Computed values

HfTaMoSi6 in P2, +3.6% biaxial strain in the (100) plane, other dimensions held / GGA-PBEsol / density of states within about 0.2 eV of the Fermi energy 0.324 states/eV per atom / mean in-plane stress σ_∥ (positive = tensile) 14.66 GPa
MgCu2-type SrAl2 in Fd-3m / r²SCAN / density of states within about 0.2 eV of the Fermi energy 0.436 states/eV per atom
Tm3Fe2Si3 in Cmcm / GGA-PBE / lattice constant a 4.054 Å / b-axis length 10.34 Å / lattice parameter c 13.43 Å
Ti2Pt2AlP in R3m / GGA-PBE / harmonic average of the effective mass of holes over crystal directions 0.944 m_0
BVCGe in R3m / r2SCAN+rVV10 / density of states within about 0.2 eV of the Fermi energy 0.548 states/eV per atom / avg. Fermi velocity v_F 2.575 10⁵ m/s
Tl2TeCl6 in Fm-3m, -2% uniaxial strain along [001] / DFT-LDA / density 5.403 g/cm3 / avg. NN distance r_NN 2.717 Å / minimum first-shell distance around Te 2.508 Å / first-shell Te bond distance (max.) 2.519 Å / average Poisson strain 0.783 %
RuCoGa2 in Fm-3m / DFT-LDA / volume 12 Å³ per atom
KBiO2 in R-3m / PBEsol0 / computed energy gap 2.4 eV
In3SbBi2 in Pmm2, -2% biaxial strain in the (001) plane / PBE+D3 (remark: doubtful) / density of states within about 0.4 eV of the Fermi energy 0.261 states/eV per atom / elastic strain energy 4.339 meV atom⁻¹
NiAs2 in C2/c, +2% uniaxial strain along [001] / GW (G0W0 from PBE) (remark: doubtful: the step to a band edge, which was taken from another method's bands, may not hold here) / computed lowest direct bandgap 0.496 eV [expt.: unstrained NiAs2 (β, rammelsbergite, marcasite type, Pnnm): band gap = 0.05 eV (ceramic, approximate thermal gap from 400-500 K data, sintered sample, resistivity versus temperature)]
Sc2O2Se in I4/mmm, at 15 GPa / GGA-PBEsol / volume 13 Å³ per atom
yttrium orthotantalate in C2/m, -1% uniaxial strain along [100] / GGA-PBE / first-shell Ta bond distance (max.) 2.272 Å / average Poisson strain 0.304 %
RhCo4Ni in P3m1, +2.25% uniaxial strain along [1-100], other dimensions held / GGA-PBEsol / density of states within about 0.2 eV of the Fermi energy 1.267 states/eV per atom / spin polarization ratio near the Fermi energy -49.58 % / maximum local spin moment 1.744 μB / uniaxial stress (tension positive) 8.609 GPa
CdSnS2 in R-3m / GGA-PBEsol / volume 22 Å³ per atom
iron palladium in R-3m, -3% biaxial strain in the (10-10) plane / GGA-PBE / net spin moment 1.6 Bohr magnetons per atom [expt.: unstrained FePd (disordered fcc, Fm-3m): saturation moment per atom = 1.5 μB (298 K, atomically disordered)]
beta-trisilicon tetranitride in P63/m, +0.5% biaxial strain in the (0001) plane / PET-OMat-S (machine-learned potential) / elastic strain energy 0.872 meV atom⁻¹ / mean in-plane stress σ_∥ (positive = tensile) 2.621 GPa